DFT results

| crystal | symmetry | case | theory | remark | ω_max(Γ) [cm⁻¹] |
|---|---|---|---|---|---|
| ordered Zn0.5Cd0.5S0.5Se0.5 | Cm | under biaxial strain of +0.5% in the (001) plane | r2SCAN meta-GGA | without LO-TO splitting | 296 |
| B2Ba2O6Sr | R-3m | - | r2SCAN meta-GGA | without LO-TO splitting | 1213 |
| Co2MgNb | P4/mmm | - | r2SCAN meta-GGA | without LO-TO splitting | 297 |
| CuO3Sr2 | Immm | under biaxial strain of -2% in the (010) plane | DFT (PBEsol) | without LO-TO splitting | 530 |